Calculated properties

GGA-PBEsol run on SrCaRu2O6 [I-42m], +1% uniaxial strain along [100] finished: density of states within about 0.2 eV of the Fermi level = 0.828 states/eV per atom
r²SCAN run on TaPbSe2 [P-6m2] finished: density of states within about 0.2 eV of the Fermi level = 0.344 states/eV per atom, mean Fermi velocity = 5.411 10⁵ m/s
GGA-PBE run on GaYN₂ [P4/mmm, no. 123] (remark: doubtful: the average over energy may be far from the value at the Fermi level itself, and can even change the other way) finished: density of states within about 0.2 eV of the Fermi level = 0.139 states/eV per atom
GGA-PBEsol run on Fe₃Co₂Ni [P-3m1, no. 164], +2.25% (0001) biaxial strain, out-of-plane dimension fixed finished: density of states within about 0.2 eV of the Fermi level = 1.247 states/eV per atom, spin polarisation near the Fermi level = -75.53 %, largest spin moment on one atom = 2.753 μB, mean in-plane stress, positive in tension = 9.964 GPa
GGA-PBE run on YSc [P-6m2, no. 187], +1.2% (0001) biaxial strain finished: density of states within about 0.2 eV of the Fermi level = 1.931 states/eV per atom, energy relative to the unstrained cell = 2.454 meV/atom, mean in-plane stress, positive in tension = 1.143 GPa
r²SCAN run on Hf4TiC5 [Immm], +1.6% biaxial strain in the (100) plane, other dimensions held finished: density of states within about 0.2 eV of the Fermi level = 0.124 states/eV per atom, energy relative to the unstrained cell = 11.60 meV/atom, mean in-plane stress, positive in tension = 9.471 GPa
r2SCAN+rVV10 run on PtNiGe₂ [Pmn2₁, no. 31], -1% (001) biaxial strain finished: density of states within about 0.2 eV of the Fermi level = 0.340 states/eV per atom
GGA-PBEsol run on In₄LiF₅ [R-3m, no. 166], cell parameters taken from Na₄LiF₅ finished: density of states within about 0.2 eV of the Fermi level = 0.096 states/eV per atom
LDA run on CuBiNF [R3m], on the lattice of CuBiNH (remark: doubtful) finished: density of states within about 0.2 eV of the Fermi level = 0.342 states/eV per atom
r²SCAN run on TiWO₅ [Amm2, no. 38], +2.4% (010) biaxial strain (remark: doubtful) finished: density of states within about 0.2 eV of the Fermi level = 0.059 states/eV per atom
GGA-PBEsol run on TiTaC₂ [R-3m, no. 166] finished: density of states within about 0.2 eV of the Fermi level = 0.295 states/eV per atom, mean Fermi velocity = 6.767 10⁵ m/s
GGA-PBE run on VNbO₄ [Cmmm, no. 65] finished: density of states within about 0.2 eV of the Fermi level = 0.565 states/eV per atom, spin polarisation near the Fermi level = 83.04 %, largest spin moment on one atom = 1.225 μB
vdW-DF-cx run on HfZrN [Cmmm, no. 65], cell parameters taken from HfTiN finished: density of states within about 0.2 eV of the Fermi level = 0.468 states/eV per atom
GGA-PBEsol run on Zr₃P₂S₃ [P-62m, no. 189], [0001] axis strained uniaxially by -1% finished: density of states within about 0.2 eV of the Fermi level = 0.194 states/eV per atom, energy relative to the unstrained cell = 0.954 meV/atom, uniaxial stress, positive in tension = -1.375 GPa
SCAN run on FeCoSi₄ [R-3m, no. 166], uniaxially strained by +2.4% along [1-100], zero transverse strain finished: density of states within about 0.2 eV of the Fermi level = 0.576 states/eV per atom
GGA-PBEsol run on Ni₃Pt [Pm-3m, no. 221], cell parameters taken from Ni₃Fe finished: density of states within about 0.2 eV of the Fermi level = 1.621 states/eV per atom, spin polarisation near the Fermi level = -46.65 %, largest spin moment on one atom = 0.490 μB
r²SCAN run on Cr₂SbTe [P-6m2, no. 187], -2.4% (0001) biaxial strain finished: density of states within about 0.2 eV of the Fermi level = 0.300 states/eV per atom, mean Fermi velocity = 4.300 10⁵ m/s, spin polarisation near the Fermi level = 92.19 %, largest spin moment on one atom = 3.642 μB, energy relative to the unstrained cell = 9.980 meV/atom, mean in-plane stress, positive in tension = -3.026 GPa
GGA-PBE run on KTiOTe [Pmm2, no. 25] finished: density of states within about 0.2 eV of the Fermi level = 0.584 states/eV per atom, mean Fermi velocity = 1.867 10⁵ m/s, spin polarisation near the Fermi level = 81.49 %, largest spin moment on one atom = 0.790 μB
GGA-PBEsol run on TaSnC₂ [P6₃mc, no. 186], P = 5 GPa finished: density of states within about 0.2 eV of the Fermi level = 0.306 states/eV per atom
GGA-PBE run on LiLaZn₄Ge₄ [P4mm, no. 99], cell parameters taken from LiLaAu₄Ge₄ finished: density of states within about 0.2 eV of the Fermi level = 0.216 states/eV per atom
GGA-PBEsol run on Si2GeSn [P-6m2], +2.4% biaxial strain in the (0001) plane, other dimensions held finished: density of states within about 0.2 eV of the Fermi level = 0.134 states/eV per atom, energy relative to the unstrained cell = 13.60 meV/atom, mean in-plane stress, positive in tension = 3.660 GPa
GGA-PBE run on ZrTaC2 [R-3m] finished: density of states within about 0.2 eV of the Fermi level = 0.278 states/eV per atom, mean Fermi velocity = 7.394 10⁵ m/s
GGA-PBEsol run on CSi₇ [R3, no. 146] finished: density of states within about 0.2 eV of the Fermi level = 0.144 states/eV per atom
GGA-PBE run on CoNiGeSi [Pmc2₁, no. 26], [001]–[100] shear strain: +1.8% finished: density of states within about 0.2 eV of the Fermi level = 0.374 states/eV per atom, energy relative to the unstrained cell = 1.664 meV/atom, shear stress = 2.296 GPa